First-principles data

PBEsol ΔSCF on r2SCAN+rVV10 geometries gives a Si atom (in C2H6ClSi; bonded to 2 C and Cl, and to C of the surface) of reacted SiMe3Cl (split into C2H6ClSi (on C) and CH3 (on C)) on clean diamond(100)-(2×1) surface with symmetric dimers (coverage = 0.99/nm2) (remark: not checked against measurements; other products may be lower) a core-level Si 2p3/2 binding-energy shift (relative to Si bonded to 3 C and Cl in gaseous SiMe3Cl) of -0.26 eV. r2SCAN ΔSCF on r2SCAN+rVV10 geometries gives a Si atom (in SiH3; bonded to 3 H, and to O and Cu of the surface) of reacted SiH4 (split into SiH3 (on Cu and O) and H (on Cu)) on clean Cu2O(111) (coverage = 0.81/nm2) (remark: not checked against measurements; another termination may be more stable; the surface is metastable, as it has a lower form; includes a rearrangement of the slab; other products may be lower) a core-level Si 2p3/2 binding-energy shift (relative to Si bonded to 4 H in gaseous SiH4) of -0.74 eV, an initial-state part of the Si 2p3/2 shift (relative to Si bonded to 4 H in gaseous SiH4) of 1.63 eV and a final-state (screening) part of the Si 2p3/2 shift (relative to Si bonded to 4 H in gaseous SiH4) of -2.37 eV. HSE06 ΔSCF on r2SCAN+rVV10 geometries gives a Si atom (in SiH2; bonded to 2 H, and to 2 O of the surface) of reacted SiH2I2 (split into SiH2 (on O) and 2 × I (on Zn)) on (0001)-oriented wurtzite-phase ZnO, surface-hydroxylated to 5.6 bridging OH groups/nm² (coverage = 0.92/nm2) (remark: not checked against measurements; the slab has an unscreened polarization field; other products may be lower) a core-level Si 2p3/2 binding-energy shift (relative to Si bonded to 2 H and 2 I in gaseous SiH2I2) of -3.38 eV. PBEsol ΔSCF on r2SCAN+rVV10 geometries gives a Si atom (in Cl2HSi; bonded to H and 2 Cl, and to N of the surface) of reacted SiHCl3 (split into Cl2HSi (on Ga and N) and Cl (on Ga)) on clean GaN(10-10) (coverage = 1.01/nm2) (remark: not checked against measurements; other products may be lower) a core-level Si 2p3/2 binding-energy shift (relative to Si bonded to H and 3 Cl in gaseous SiHCl3) of -2.00 eV. PBEsol ΔSCF on r2SCAN+rVV10 geometries predicts that a Si atom (in SiH3; bonded to 3 H, and to O of the surface) of reacted SiH4 (split into SiH3 (on O) and H (on Ga)) on pristine (010) facet of β-phase Ga2O3 (coverage = 0.73/nm2) (remark: not checked against measurements; the surface is metastable, as it has a lower form; other products may be lower) has a core-level Si 2p3/2 binding-energy shift (relative to Si bonded to 4 H in gaseous SiH4) of -0.10 eV. HSE06 ΔSCF on r2SCAN+rVV10 geometries gives a Si atom (in Cl3Si; bonded to 3 Cl, and to O of the surface) of the adsorbed product of the step Si2Cl6 → SiCl3* + SiCl3* (SiCl3 = trichlorosilyl) on clean MgO(100) (coverage = 0.71/nm2) (remark: not checked against measurements; the product may have lower forms) a core-level Si 2p3/2 binding-energy shift (relative to Si bonded to 3 Cl and Si in gaseous Si2Cl6) of -1.01 eV. PBEsol ΔSCF on r2SCAN+rVV10 geometries predicts that a Si atom (in a molecule with no bond to the surface; bonded to 3 O and C) of intact adsorbed SiMe(OMe)3 on low-cristobalite SiO2 (101) facet terminated by single silanols at 4.9/nm² (coverage = 0.61/nm2) (remark: not checked against measurements) has a core-level Si 2p3/2 binding-energy shift (relative to Si bonded to 3 O and C in gaseous SiMe(OMe)3) of 0.90 eV. r2SCAN ΔSCF on r2SCAN+rVV10 geometries predicts that a Si atom (in Cl2HSi; bonded to H and 2 Cl, and to N of the surface) of reacted SiHCl3 (split into Cl2HSi (on Al and N) and Cl (on Al)) on clean AlN(10-10) (coverage = 1.08/nm2) (remark: not checked against measurements; other products may be lower) has a core-level Si 2p3/2 binding-energy shift (relative to Si bonded to H and 3 Cl in gaseous SiHCl3) of -1.99 eV, an initial-state part of the Si 2p3/2 shift (relative to Si bonded to H and 3 Cl in gaseous SiHCl3) of -0.58 eV and a final-state (screening) part of the Si 2p3/2 shift (relative to Si bonded to H and 3 Cl in gaseous SiHCl3) of -1.41 eV. r2SCAN ΔSCF on r2SCAN+rVV10 geometries predicts that a Si atom (bonded to 3 I, and to O of the surface) of intact adsorbed SiI4 on (-111)-oriented monoclinic HfO2 after surface hydroxylation (2.3 × 10¹⁴ terminal and 2.3 × 10¹⁴ bridging OH groups/cm²) (coverage = 0.76/nm2) (remark: not checked against measurements; partly dissociated, with a bond stretched by over 18%; at best metastable, as a reacted form is lower) has a core-level Si 2p3/2 binding-energy shift (relative to Si bonded to 4 I in gaseous SiI4) of -1.00 eV, an initial-state part of the Si 2p3/2 shift (relative to Si bonded to 4 I in gaseous SiI4) of -0.10 eV and a final-state (screening) part of the Si 2p3/2 shift (relative to Si bonded to 4 I in gaseous SiI4) of -0.90 eV. r2SCAN ΔSCF on r2SCAN+rVV10 geometries predicts that a Si atom (bonded to 3 O and C) of intact adsorbed Si(nPr)(OMe)3 on clean Mo(110) (coverage = 0.65/nm2) (remark: not checked against measurements; at best metastable, as a reacted form is lower) has a core-level Si 2p3/2 binding-energy shift (relative to Si bonded to 3 O and C in gaseous Si(nPr)(OMe)3, after adding the adsorbate-free surface's work function) of 0.82 eV, an initial-state part of the Si 2p3/2 shift (relative to Si bonded to 3 O and C in gaseous Si(nPr)(OMe)3, after adding the adsorbate-free surface's work function) of 2.92 eV and a final-state (screening) part of the Si 2p3/2 shift (relative to Si bonded to 3 O and C in gaseous Si(nPr)(OMe)3, after adding the adsorbate-free surface's work function) of -2.10 eV. HSE06 ΔSCF on r2SCAN+rVV10 geometries gives a Si atom (in H6NSi3; bonded to 2 H and N, and to N of the surface; Si-N 1.72 Å, Si-surface N 1.69 Å) of reacted trisilylamine (split into H6NSi3 (on N and Si) and 3 × H (on Si)) on pristine (0001) facet of β-phase Si3N4 (coverage = 0.67/nm2) (remark: not checked against measurements; the surface is metastable, as it has a lower form; other products may be lower) a core-level Si 2p3/2 binding-energy shift (relative to Si bonded to 3 H and N in gaseous SiH3(NSi2H6)) of 0.88 eV. PBEsol ΔSCF on r2SCAN+rVV10 geometries gives a Si atom (bonded to N and 3 C) of intact adsorbed SiMe3(NMe2) on clean (101)-oriented anatase-type TiO2 surface (coverage = 0.86/nm2) (remark: not checked against measurements) a core-level Si 2p3/2 binding-energy shift (relative to Si bonded to N and 3 C in gaseous SiMe3(NMe2)) of 0.22 eV. RPBE ΔSCF on r2SCAN+rVV10 geometries gives a Si atom (bonded to O and 3 C) of intact adsorbed SiMe3(OH) on clean Rh(111) (coverage = 1.01/nm2) (remark: not checked against measurements; the hole is probably overscreened in this small cell) a core-level Si 2p3/2 binding-energy shift (relative to Si bonded to O and 3 C in gaseous SiMe3(OH), after adding the adsorbate-free surface's work function) of -0.35 eV. r2SCAN ΔSCF on r2SCAN+rVV10 geometries gives a Si atom (in C3H9Si; bonded to 3 C, and to N of the surface) of reacted SiMe3(OMe) (split into C3H9Si (on N) and CH3O (on Ta)) on clean, distorted cubic TaN(100) surface (coverage = 0.65/nm2) (remark: not checked against measurements; the thin slab distorts; the surface is metastable, as it has a lower form; the slab is probably too thin, so it may be 0.4 eV off; other products may be lower) a core-level Si 2p3/2 binding-energy shift (relative to Si bonded to O and 3 C in gaseous SiMe3(OMe), after adding the adsorbate-free surface's work function) of -1.63 eV, an initial-state part of the Si 2p3/2 shift (relative to Si bonded to O and 3 C in gaseous SiMe3(OMe), after adding the adsorbate-free surface's work function) of 0.58 eV and a final-state (screening) part of the Si 2p3/2 shift (relative to Si bonded to O and 3 C in gaseous SiMe3(OMe), after adding the adsorbate-free surface's work function) of -2.21 eV. HSE06 ΔSCF on r2SCAN+rVV10 geometries predicts that a Si atom (bonded to H and 3 N) of intact adsorbed SiH(NMe2)3 on hydroxylated monoclinic ZrO2(-111), with 4.5 bridging OH per nm² (coverage 0.75 per nm²) (remark: not checked against measurements; a bond of the surface opens) has a core-level Si 2p3/2 binding-energy shift (relative to Si bonded to H and 3 N in gaseous SiH(NMe2)3) of 0.31 eV. r2SCAN ΔSCF on r2SCAN+rVV10 geometries predicts that a Si atom (in SiH; bonded to H, and to 4 W of the surface) of the adsorbed product of the step SiH2* → SiH* + H* (earlier: SiH4 dissociates at its bond to H, then the fragment gives H to the face) on bare W(110) (coverage 0.88 per nm²) (remark: not checked against measurements; the product may have lower forms) has a core-level Si 2p3/2 binding-energy shift (relative to Si bonded to 4 H in gaseous SiH4, after adding the adsorbate-free surface's work function) of -3.57 eV, an initial-state part of the Si 2p3/2 shift (relative to Si bonded to 4 H in gaseous SiH4, after adding the adsorbate-free surface's work function) of 0.48 eV and a final-state (screening) part of the Si 2p3/2 shift (relative to Si bonded to 4 H in gaseous SiH4, after adding the adsorbate-free surface's work function) of -4.05 eV.